First-principles data

[r²SCAN] cubic Y2O3 [Ia-3], Al on Y's site next to Zr on Y's site, charge +1, on the Y site with 6 O at 2.28 Å and the Y site with 6 O at 2.25 to 2.33 Å, atom: Zr with 6 O at 2.02 to 2.21 Å, part of the defect: ground-state Bader charge of Zr = 2.62 e
[r2SCAN on r2SCAN+rVV10 geometries] surface-hydroxylated m-ZrO₂(1̄11) (4.5 OH_br/nm²), surface Zr atom (bonded to 6 O, and to O of the adsorbate; 1.5 Å below the adsorbate-free surface's top heavy atom) beside intact adsorbed tBuCOOH, surface coverage 0.75 nm⁻² (remark: at best metastable, as a reacted form is lower): Bader charge on Zr in the ground state = 2.68 e, Bader charge on Zr in the core-hole state, including the charge of the hole = 2.75 e
[r²SCAN] V₂N [No. 162], Zr-on-vanadium substitution (Zr_V): partial charge on zirconium from Bader analysis = 1.37 e, magnetic moment on the Zr atom = 0 μ_B, defect relaxation volume = 8.2 Å^3, minimum Zr-N distance = 2.11 Å
[r²SCAN] interstitial Zr in amorphous W₃₉Si₂₃N₃₈, relaxation started from the biggest holes in the network, averaged over sites (remark: a learned potential made the glass): net Bader charge on Zr at the saddle point of the lowest-barrier jump = 1.97 e, Bader atomic volume of Zr at the saddle point of the lowest-barrier jump = 13.2 Å^3, atomic magnetic moment of Zr at the saddle of the minimum-barrier hop = 0 μ_B, minimum Zr–neighbour separation at the saddle point of the most facile hop = 2.09 Å
[r²SCAN] HfC [No. 225], Zr-on-Hf substitution (Zr_Hf): partial charge on zirconium from Bader analysis = 2.01 e, magnetic moment on the Zr atom = 0 μ_B, defect relaxation volume = 1.1 Å^3, minimum Zr-C distance = 2.33 Å
[r²SCAN] Mo₂N [No. 141], Zr-on-Mo substitution (Zr_Mo): partial charge on zirconium from Bader analysis = 1.61 e, magnetic moment on the Zr atom = 0 μ_B, defect relaxation volume = 4.8 Å^3, minimum Zr-N distance = 2.16 Å
[r²SCAN] an extra Zr atom in amorphous Si3N4, charge +4, mean over cells' lowest sites (remark: a learned potential made the glass; the guest binds to a flaw of the glass in some cells): atoms-in-molecules (AIM) charge on Zr = 2.45 e, total spin moment M_tot = 0.0 μ_B
[r²SCAN] W₂C [No. 162], Zr diffusing by the vacancy mechanism, on the W sublattice, in a pair with one W vacancy: Q_B(Zr, TS) from Bader charge analysis = 1.51 e, μ(Zr) at the transition state = 0 μ_B, relaxation volume ΔV_rel at the transition state = 2.5 Å^3, minimum Zr-C distance at the transition state = 2.17 Å, minimum Zr-W distance at the transition state = 2.64 Å
[r²SCAN] m-HfO₂, Zr–Ti defect pair (Zr_Hf–Ti_Hf), charge 0, atom: Zr with 7 O at 2.05 to 2.26 Å, part of the defect: ground-state Bader charge of Zr = 2.66 e
[r2SCAN on r2SCAN+rVV10 geometries] bare amorphous Al₂O₃ substrate, Zr atom (bonded to 4 Cl, and to 2 O of the surface) of intact adsorbed ZrCl4, surface coverage 0.90 nm⁻² (remark: one small patch, and a learned potential made the glass; at best metastable, as a reacted form is lower): Bader charge on Zr in the ground state = 2.46 e, Bader charge on Zr in the core-hole state, including the charge of the hole = 2.39 e, ΔN_Bader of the adsorbate (core-hole state minus ground state, overestimates charge transfer) = 0.35
[r2SCAN on r2SCAN+rVV10 geometries] bixbyite In₂O₃ exposing an adsorbate-free (111) plane, Zr atom (in Cl3Zr; bonded to 3 Cl, and to 3 O of the surface) of reacted ZrCl4 (split into Cl3Zr (on In and O) and Cl (on In)), surface coverage 0.56 nm⁻² (remark: other products may be lower): Bader charge on Zr in the ground state = 2.49 e, Bader charge on Zr in the core-hole state, including the charge of the hole = 2.46 e, ΔN_Bader of the adsorbate (core-hole state minus ground state, overestimates charge transfer) = 0.55
[r²SCAN] TiN(111)/Hf₀.₅Zr₀.₅O₂/TiN(111) heterostructure with an orthorhombic Hf₀.₅Zr₀.₅O₂ layer, Zr atom (bonded to 4 O at 2.08 to 2.35 Å and 1 Ti at 3.72 Å; 1.9 Å from the defect's centre; 2.8 Å into the orthorhombic Hf0.5Zr0.5O2 from the electrode's outer plane that the polarization points towards) at an O vacancy (4.4 Å into the orthorhombic Hf0.5Zr0.5O2 from the electrode's outer plane that the polarization points towards) in a stack (remark: one small model of the interface; the stack's own moments are left out): Bader charge on Zr in the ground state = 1.53 e, increase in electron population on the core-hole atom from states within about 1 eV of the Fermi energy = 0.81